First-principles data

Al2ZnPtLa (P4/nmm) by DFT (r2SCAN) => Re(ε) at 633 nm -5.4, imaginary part of the dielectric function at 633 nm 15